{"formula": "CuSnO2", "sg": "P63/mmc, No. 194", "xc": "PBEsol+DMFT", "largest persistent d-electron local moment in the paramagnet [Bohr magnetons]": 0.871, "largest instantaneous d-electron local moment [Bohr magnetons]": 0.964}
{"formula": "ScNi", "sg": "Pm-3m", "xc": "PBEsol+DMFT", "largest persistent d-electron local moment in the paramagnet [Bohr magnetons]": 0.050, "largest instantaneous d-electron local moment [Bohr magnetons]": 1.006, "quasiparticle mass enhancement": 1.156}
{"formula": "infinite-layer SrCuO2", "sg": "P4/mmm", "case": "+2.4% uniaxial strain along [110]", "xc": "PBEsol+DMFT", "largest persistent d-electron local moment in the paramagnet [Bohr magnetons]": 0.134, "largest instantaneous d-electron local moment [Bohr magnetons]": 0.734, "quasiparticle mass enhancement": 1.469}
{"formula": "NbZn", "sg": "P4/mmm, No. 123", "xc": "PBEsol+DMFT", "largest persistent d-electron local moment in the paramagnet [Bohr magnetons]": 0.100, "largest instantaneous d-electron local moment [Bohr magnetons]": 1.763, "quasiparticle mass enhancement": 1.124}
{"formula": "Sr2Fe2OS2H2", "sg": "I4/mmm, No. 139", "case": "in the unit cell of Sr2Fe2OS2F2", "xc": "PBEsol+DMFT", "largest persistent d-electron local moment in the paramagnet [Bohr magnetons]": 3.790, "largest instantaneous d-electron local moment [Bohr magnetons]": 3.820}
{"formula": "zircon LuVO4", "xc": "PBEsol+DMFT", "largest persistent d-electron local moment in the paramagnet [Bohr magnetons]": 0.033, "largest instantaneous d-electron local moment [Bohr magnetons]": 1.476}
{"formula": "TiNiAs", "sg": "P63/mmc, No. 194", "case": "in the unit cell of HfNiAs", "xc": "PBEsol+DMFT", "largest persistent d-electron local moment in the paramagnet [Bohr magnetons]": 0.223, "largest instantaneous d-electron local moment [Bohr magnetons]": 1.627, "quasiparticle mass enhancement": 1.286}
{"formula": "Ti2NbN3", "sg": "Immm", "xc": "PBEsol+DMFT", "largest persistent d-electron local moment in the paramagnet [Bohr magnetons]": 0.078, "largest instantaneous d-electron local moment [Bohr magnetons]": 1.596, "quasiparticle mass enhancement": 1.158}
{"formula": "PtIrCu2", "sg": "Fm-3m, No. 225", "xc": "PBEsol+DMFT", "largest persistent d-electron local moment in the paramagnet [Bohr magnetons]": 0.029, "largest instantaneous d-electron local moment [Bohr magnetons]": 0.427, "quasiparticle mass enhancement": 1.008}
{"formula": "Heusler FeCo2In", "xc": "PBEsol+DMFT", "largest persistent d-electron local moment in the paramagnet [Bohr magnetons]": 2.677, "largest instantaneous d-electron local moment [Bohr magnetons]": 2.853}
{"formula": "BiCuO4", "sg": "Cmmm, No. 65", "xc": "PBEsol+DMFT", "largest persistent d-electron local moment in the paramagnet [Bohr magnetons]": 0.329, "largest instantaneous d-electron local moment [Bohr magnetons]": 0.988, "quasiparticle mass enhancement": 1.522}
{"formula": "L12 Mn3Pt", "case": "uniaxial [110] strain of -1.2%", "xc": "PBEsol+DMFT", "largest persistent d-electron local moment in the paramagnet [Bohr magnetons]": 3.799, "largest instantaneous d-electron local moment [Bohr magnetons]": 3.913}
{"formula": "VS2", "sg": "R3m, No. 160", "case": "uniaxial [1-100] strain of -3.6%", "xc": "PBEsol+DMFT", "largest persistent d-electron local moment in the paramagnet [Bohr magnetons]": 0.443, "largest instantaneous d-electron local moment [Bohr magnetons]": 1.800, "quasiparticle mass enhancement": 1.452}
{"formula": "TiS2", "sg": "P21/c, No. 14", "xc": "PBEsol+DMFT", "largest persistent d-electron local moment in the paramagnet [Bohr magnetons]": 0.000, "largest instantaneous d-electron local moment [Bohr magnetons]": 1.433}
{"formula": "L12 MnNi3", "sg": "Pm-3m, No. 221", "xc": "PBEsol+DMFT", "largest persistent d-electron local moment in the paramagnet [Bohr magnetons]": 3.440, "largest instantaneous d-electron local moment [Bohr magnetons]": 3.621}
{"formula": "PdSnF6", "sg": "R-3m, No. 166", "xc": "PBEsol+DMFT", "largest persistent d-electron local moment in the paramagnet [Bohr magnetons]": 0.016, "largest instantaneous d-electron local moment [Bohr magnetons]": 1.027}
{"formula": "rock-salt TiN", "sg": "Fm-3m", "xc": "PBEsol+DMFT", "largest persistent d-electron local moment in the paramagnet [Bohr magnetons]": 0.084, "largest instantaneous d-electron local moment [Bohr magnetons]": 1.426, "quasiparticle mass enhancement": 1.185}
{"formula": "Co2PtNi2", "sg": "C2/m, No. 12", "xc": "PBEsol+DMFT", "largest persistent d-electron local moment in the paramagnet [Bohr magnetons]": 1.103, "largest instantaneous d-electron local moment [Bohr magnetons]": 1.719, "quasiparticle mass enhancement": 2.498}
{"formula": "D022 VPt3", "sg": "I4/mmm", "xc": "PBEsol+DMFT", "largest persistent d-electron local moment in the paramagnet [Bohr magnetons]": 0.645, "largest instantaneous d-electron local moment [Bohr magnetons]": 1.973, "quasiparticle mass enhancement": 1.399}
{"formula": "Nb4CN3", "sg": "Cmm2, No. 35", "xc": "PBEsol+DMFT", "largest persistent d-electron local moment in the paramagnet [Bohr magnetons]": 0.094, "largest instantaneous d-electron local moment [Bohr magnetons]": 1.607, "quasiparticle mass enhancement": 1.081}
{"formula": "Pd3Al", "sg": "P4/mbm, No. 127", "xc": "PBEsol+DMFT", "largest persistent d-electron local moment in the paramagnet [Bohr magnetons]": 0.018, "largest instantaneous d-electron local moment [Bohr magnetons]": 0.670, "quasiparticle mass enhancement": 1.023}
{"formula": "Zr2Ti3VO2", "sg": "Imm2", "case": "-2.4% uniaxial strain along [010]", "xc": "PBEsol+DMFT", "largest persistent d-electron local moment in the paramagnet [Bohr magnetons]": 0.364, "largest instantaneous d-electron local moment [Bohr magnetons]": 1.943, "quasiparticle mass enhancement": 1.231}
{"formula": "Cr2FeCo3Ga2C2", "sg": "Fmmm", "xc": "PBEsol+DMFT", "largest persistent d-electron local moment in the paramagnet [Bohr magnetons]": 1.216, "largest instantaneous d-electron local moment [Bohr magnetons]": 2.200, "quasiparticle mass enhancement": 2.356}
{"formula": "NbV5", "sg": "C2/m, No. 12", "xc": "PBEsol+DMFT", "largest persistent d-electron local moment in the paramagnet [Bohr magnetons]": 0.380, "largest instantaneous d-electron local moment [Bohr magnetons]": 1.936, "quasiparticle mass enhancement": 1.349}
{"formula": "ZrNi2Si2", "sg": "Fmmm, No. 69", "xc": "PBEsol+DMFT", "largest persistent d-electron local moment in the paramagnet [Bohr magnetons]": 0.060, "largest instantaneous d-electron local moment [Bohr magnetons]": 0.966, "quasiparticle mass enhancement": 1.140}
{"formula": "VP2", "sg": "C2/m", "xc": "PBEsol+DMFT", "largest persistent d-electron local moment in the paramagnet [Bohr magnetons]": 0.059, "largest instantaneous d-electron local moment [Bohr magnetons]": 1.789, "quasiparticle mass enhancement": 1.154}
{"formula": "CoIn4", "sg": "I4/mmm, No. 139", "xc": "PBEsol+DMFT", "largest persistent d-electron local moment in the paramagnet [Bohr magnetons]": 0.363, "largest instantaneous d-electron local moment [Bohr magnetons]": 1.402, "quasiparticle mass enhancement": 1.367}
{"formula": "TiFeNiAl", "sg": "F-43m, No. 216", "case": "+4.5% biaxial (001) strain at constant perpendicular cell length", "xc": "PBEsol+DMFT", "largest persistent d-electron local moment in the paramagnet [Bohr magnetons]": 0.668, "largest instantaneous d-electron local moment [Bohr magnetons]": 1.813, "quasiparticle mass enhancement": 1.802}
{"formula": "CoCu7", "sg": "Fm-3m", "xc": "PBEsol+DMFT", "remark": "not the ground state", "largest persistent d-electron local moment in the paramagnet [Bohr magnetons]": 1.112, "largest instantaneous d-electron local moment [Bohr magnetons]": 1.634, "quasiparticle mass enhancement": 2.779}
{"formula": "Y2CoPtB", "sg": "P4/mmm, No. 123", "case": "ε_biax = +1.5% in the (110) plane", "xc": "PBEsol+DMFT", "largest persistent d-electron local moment in the paramagnet [Bohr magnetons]": 0.421, "largest instantaneous d-electron local moment [Bohr magnetons]": 1.482, "quasiparticle mass enhancement": 1.404}
{"formula": "MnCoPtNi", "sg": "Pmmm, No. 47", "case": "ε_biax = -0.75% in the (001) plane", "xc": "PBEsol+DMFT", "largest persistent d-electron local moment in the paramagnet [Bohr magnetons]": 3.669, "largest instantaneous d-electron local moment [Bohr magnetons]": 3.814}
{"formula": "NiSi2P3", "sg": "Imm2, No. 44", "case": "uniaxial [100] strain of +3%", "xc": "PBEsol+DMFT", "largest persistent d-electron local moment in the paramagnet [Bohr magnetons]": 0.119, "largest instantaneous d-electron local moment [Bohr magnetons]": 0.991, "quasiparticle mass enhancement": 1.291}